Simulation summary

With PBEsol+D3(BJ), we obtain for Li2TlGaTe4 [I-4] (-2% uniaxial strain along [001]) an energy difference ΔE with respect to the unstrained lattice of 0.672 meV/atom and a σ (uniaxial, tension positive) of -0.341 GPa.